SrCaHf2O6 (P21/m) by r²SCAN+rVV10 → K_0 172 GPa
HfZrNi2 (Pmma) by r2SCAN meta-GGA → K_0 155 GPa
Cs3S4Se (P-1) by r²SCAN+rVV10 → K_0 12 GPa
Li6MgPZn (P3m1) by r2SCAN meta-GGA → K_0 34 GPa
B16Mo19Si5 (P-4m2) by r2SCAN meta-GGA → K_0 296 GPa
O4TiV2 (P1) by r2SCAN meta-GGA → K_0 165 GPa
AlFe2W (Fm-3m) by DFT (PBEsol) → K_0 245 GPa
V2O5 (P21/m) by r²SCAN+U+rVV10 → K_0 54 GPa; vs expt.: V2O5 (Pmmn): bulk modulus = 50 GPa